Calculated properties

According to r2SCAN on r2SCAN+rVV10 geometries, the reaction Si-O + HCl → Si-Cl + H-O of one molecule with one Si-O bond in phosphorus-doped oxide (PSG) with 1 P per 8 Si (Si32P4O74 cell) (for one representative 1.63 Å Si–O bond, attacked Si coordinated by 4 O, leaving O by 2 Si, Si–O–Si angle 156°) (remark: the same calculation in r2SCAN+rVV10 missed its lab check on reaction energies; the glass is a bond-switching model) has an energy of the product minus that of the free molecule plus the empty glass of 0.91 eV.
At the rev-vdW-DF2//r2SCAN+rVV10 level, the reaction O-H* + Hf(NEtMe)4 → O-Hf(NEtMe)3* + HNEtMe (Hf(NEtMe)4 = tetrakis(ethylmethylamido)hafnium) at a full inhibitor layer of butylphosphonic acid (bound by BuPO3H2 + OH* → PC4H10O3* + H2O; 3.4 per nm²), less one molecule per cell, on a-SiO2 (4.1 OH/nm²) (surface cell area 1.45 nm²) (remark: not checked against measurements; one patch of a glass that a learned potential made; the separated products may be too high; the slab has a lower form) shows an energy of the separated products relative to the separated reactants of -0.71 eV.
According to HSE06-D3(BJ)//r2SCAN+rVV10, the reaction O-H* + Ru(EtCp)2 → O-Ru(EtCp)* + EtCpH (Ru(EtCp)2 = bis(ethylcyclopentadienyl)ruthenium) at a full inhibitor layer of butanethiol (bound by BuSH + OH* → C4H9S* + H2O; 2.7 per nm²) on amorphous TiO2 with 4.1 OH per nm² (1.46 nm² cell) (remark: not checked against measurements; one patch of a glass that a learned potential made; the separated products may be too high) has an energy of the separated products relative to the separated reactants of 1.99 eV.
According to RPBE//rev-vdW-DF2, the reaction dmap* → CH3N(CH3)CHCH(CH3)O* + H* on Si-terminated NiSi2(111) (dmap: 1-dimethylamino-2-propoxide) (remark: not checked against measurements) has a ΔE_rxn (species adsorbed separately) of 0.48 eV.
According to optB88-vdW//rev-vdW-DF2, the dissociation of adsorbed BCl2 into adsorbed BCl and Cl on B-precovered Mo(110) (23.2 B atoms per nm²) (supercell area of 1.12 nm²) (remark: not checked against measurements) has a ΔE_rxn (species adsorbed separately) of -0.62 eV.
According to RPBE//rev-vdW-DF2, the reaction NH* → H* + N* on N/Ti-terminated TiN(100) (remark: not checked against measurements) has a ΔE_rxn (species adsorbed separately) of 1.73 eV.
According to rev-vdW-DF2//r2SCAN+rVV10, the reaction [CH3O3S]* + HfCl4 → Cl* + [CH3O3S]HfCl3* at a full inhibitor layer of methanesulfonic acid (bound by MeSO3H → CH3SO3* + ½ H2; 6.1 per nm²) on bare (110) face of tungsten (surface cell area 1.48 nm²) (remark: not checked against measurements; a product has no bond to the surface, and might desorb) has a ΔE, separated reactants → adsorbed products of -0.27 eV.
According to RPBE//rev-vdW-DF2, dissociation of adsorbed CH into adsorbed C and H atoms on the Al/Sc-terminated Al3Sc(111) surface (remark: not checked against measurements; an adsorbed atom has sunk below the surface) has a ΔE_rxn (species adsorbed separately) of -0.20 eV.
According to optB88-vdW//rev-vdW-DF2, the surface reaction N2O(ad) → NO(ad) + N(ad) on ethylbenzene-modified Ru(0001) (1.3 molecules nm⁻²) (1.59 nm² cell, PhEt: ethylbenzene) (remark: not checked against measurements) has a ΔE_rxn (species adsorbed separately) of -2.03 eV.
According to RPBE//r2SCAN+rVV10, the reaction Hf(NEtMe)4 → C12H31HfN4* + H* (by C-H scission; Hf(NEtMe)4 = tetrakis(ethylmethylamido)hafnium) on bare (100) face of copper (surface cell area 1.01 nm²) (remark: not checked against measurements) has an annealed-surface reaction energy, separated reactants to adsorbed products of 2.21 eV.
According to RPBE//rev-vdW-DF2, CH3NH2(ads) → CH2NH2(ads) + H(ads) on Si-terminated RhSi(011) (MnP type, axes b < a < c) (remark: not checked against measurements) has a ΔE_rxn (species adsorbed separately) of 0.66 eV.
According to RPBE//rev-vdW-DF2, the reaction SiH2N(CH3)2* → N(CH3)2* + SiH2* on Si-terminated Mo5Si3(110) (remark: not checked against measurements) has a ΔE_rxn (species adsorbed separately) of 0.16 eV.
According to rev-vdW-DF2, CH3CH2CH2* → CH3CHCH2* + H* on the Al-terminated RuAl(100) surface (remark: not checked against measurements) has a ΔE_rxn (species adsorbed separately) of 0.46 eV.
According to HSE06-D3(BJ)//r2SCAN+rVV10, the reaction N-H* + MoCl5 → N-MoCl4* + HCl on amorphous Si2N2O surface terminated with 1.7 NH2, 3.4 OH and 3.4 NH groups per nm² (surface cell area 1.18 nm²) (remark: not checked against measurements; its edge-sharing tetrahedra may be unusually reactive; one patch of a glass that a learned potential made; the adsorbed by-product has given its proton to another atom; the slab has a lower form) has a ΔE, separated reactants → adsorbed products of -1.57 eV and a product desorption energy of 0.98 eV.
According to HSE06-D3(BJ)//r2SCAN+rVV10, the reaction H* + H* → H2(g) (recombinative desorption) at two neighbouring rebonded atoms at a step's foot (Ge-H and Ge-H) on H-terminated Si(001)-(2×1) with rebonded SB steps (4.73 nm² supercell) (remark: not checked against measurements) has an energy change of reaction, final state = separated products of 1.74 eV, a pre-desorption reaction energy (to adsorbed products) of 1.66 eV and an E_des of the gaseous product of 0.07 eV.
According to ωB97M-V//r2SCAN+rVV10, the reaction MoO2Br2 → MoO2Br* + Br* on a-HfO2 (6.7 OH/nm²) (surface cell area 1.19 nm²) (remark: not checked against measurements; one patch of a glass that a learned potential made; other bonds change too) has a ΔE, separated reactants → adsorbed products of -1.82 eV.
According to optB88-vdW//rev-vdW-DF2, the reaction O2* → 2 O* on Sc/Si-terminated ScSi(010) (axes c < a < b) (remark: not checked against measurements; the program warned about an electronic state) has a ΔE_rxn (species adsorbed separately) of -4.10 eV.
At the RPBE//rev-vdW-DF2 level, AlBrI* → AlBr* + I* on the Al-terminated Al3Ti(110) surface (remark: this method puts whole depositions too far uphill) shows a ΔE_rxn (species adsorbed separately) of 0.18 eV.
According to optB88-vdW//r2SCAN+rVV10, the reaction O-H* + HfCl4 → O-HfCl3* + HCl at a full inhibitor layer of butanethiol (bound by BuSH + OH* → C4H9S* + H2O; 3.0 per nm²), less one molecule per cell, on hydroxylated monoclinic ZrO2(-111), with 4.5 bridging OH per nm² (1.33 nm² cell) (remark: not checked against measurements) has an energy of the separated products relative to the separated reactants of -1.19 eV.
At the r2SCAN+rVV10 level, the etch step (*N)3Si(NH2) + HF(g) + H2O(g) → (*N)2SiF(NH2) + *NH + H2O(g) (HF breaking the Si-N back bond, with H2O as the proton's relay) on amorphous Si3N4 functionalized with NH2 (4.3/nm²) and NH (4.3/nm²) (four-coordinate Si site, Si-N = 1.72/1.75/1.77/1.77 Å in the initial state, 1.77 Å bond dissociates, 1.16 nm² periodic cell) (remark: not checked against measurements; its edge-sharing tetrahedra may be unusually reactive; one patch of a glass that a learned potential made; one site of one small amorphous model; the surface is metastable, as it has a lower form) shows an energy of the separated products relative to the separated reactants of -1.22 eV, a ΔE (separated reactants → adsorbed products) of -1.70 eV and a desorption energy of the gas-phase product of 0.47 eV.
According to optB88-vdW//rev-vdW-DF2, CHNH2* → CHNH* + H* on the Si-terminated Mo3Si(110) surface (remark: not checked against measurements) has a ΔE_rxn (species adsorbed separately) of 0.41 eV.
At the optB88-vdW//rev-vdW-DF2 level, the CH2C(CH)O + O → CH2C(C)O + OH reaction with all species adsorbed on Pt(111) (remark: not checked against measurements) shows a ΔE_rxn (species adsorbed separately) of 0.02 eV.
According to r2SCAN+rVV10//rev-vdW-DF2, the reaction (Cp)* → CHCHCHCHCH* on Rh(111) precovered with 3.0 I per nm² (supercell area of 1.01 nm²) (remark: not checked against measurements; the slab's lower magnetic state isn't used) has a ΔE_rxn (species adsorbed separately) of 0.44 eV.
At the RPBE//r2SCAN+rVV10 level, the ligand transfer F* + GeCl4 → Cl* + GeFCl3, which hands Cl to a top Al atom (originally bonded to 3 O and 3 F) on fluorinated α-phase Al2O3(0001) with 15.3 F per square nanometre (1.37 nm² supercell) (remark: not checked against measurements; a surface atom is also pulled from its site; the product has a lower form) shows a net reaction energy including product desorption, relative to the separated reactants of 2.06 eV and a desorption energy (E_des) of the gas-phase product of -0.16 eV.
According to RPBE//rev-vdW-DF2, SiH2* ⟶ SiH* + H* at the Ni-terminated (100) facet of δ-phase Ni2Si (lattice constants b < a < c) (remark: not checked against measurements) has a ΔE_rxn (species adsorbed separately) of -0.06 eV.
At the rev-vdW-DF2//r2SCAN+rVV10 level, the etch step (*Ge)GeCl3 + HCl(g) → *GeH + GeCl4(g) (HCl breaking the last Ge-Ge back bond; once the site has reacted with 2 HCl) on Cl-terminated Ge(111) with one Cl per top-layer Ge atom (1.25 nm² supercell) (remark: not checked against measurements; includes the strain of a crowded layer; other bonds change too) shows a net reaction energy including product desorption, relative to the separated reactants of -1.13 eV, a ΔE_rxn (separated reactants → adsorbed products, before desorption) of -1.56 eV and a desorption energy (E_des) of the gas-phase product of 0.43 eV.
According to r2SCAN+rVV10, the reaction F* + H* → HF(g) (recombinative desorption) at an atom of a step's edge and the lower terrace's nearest (Si-F and C-H) on otherwise H-terminated 4H-SiC(000-1) with bilayer steps (2.62 nm² supercell) (remark: not checked against measurements; a state with two lone dangling bonds may have a lower, spin-polarized form) has an energy change of reaction, final state = separated products of 5.08 eV, a pre-desorption reaction energy (to adsorbed products) of 4.75 eV and an E_des of the gaseous product of 0.33 eV.
According to optB88-vdW//rev-vdW-DF2, the reaction CH3Cl* → CH3* + Cl* on Si-terminated C49-TiSi2(021) (axes a < c < b) (remark: not checked against measurements) has a ΔE_rxn (species adsorbed separately) of -2.24 eV.
According to optB88-vdW//rev-vdW-DF2, the reaction Mo(N(CH3)2)4* → Mo(N(CH3)2)3* + N(CH3)2* on Si-terminated tetragonal MoSi2(112) precovered with 15.7 Si per nm² (supercell area of 1.65 nm²) (remark: this method puts whole depositions too far uphill; the surface itself rearranges; the layer rearranges into a lower form than its reference; an adsorbed state may be short-lived; the search may have missed a lower arrangement of the layer; the layer is metastable) has a ΔE_rxn (species adsorbed separately) of -1.62 eV.
According to r2SCAN+rVV10//rev-vdW-DF2, cleavage of chlorine from surface-bound SiClF2, with SiF2 and Cl both staying adsorbed, on tetragonal WSi2(112) terminated by silicon (remark: not checked against measurements) has a ΔE_rxn (species adsorbed separately) of -0.31 eV.
At the optB88-vdW//rev-vdW-DF2 level, surface dissociation AlH(N(CH3)2)* → AlH* + N(CH3)2* on IrAl(110) with Al/Ir termination (remark: this method puts whole depositions too far uphill; a bond is so stretched that an adsorbate may be little more than its pieces) shows a ΔE_rxn (species adsorbed separately) of 0.82 eV.
At the optB88-vdW//r2SCAN+rVV10 level, the reaction O-H* + MoO2Cl2 → O-MoO2Cl* + HCl on Si(100)-(2×1), with one OH and one H on each dimer, and every OH on the same side of the row (1.18 nm² cell) (remark: not checked against measurements) shows a ΔE, separated reactants → adsorbed products of -0.40 eV, an energy of the separated products relative to the separated reactants of -0.27 eV and a product desorption energy of 0.14 eV.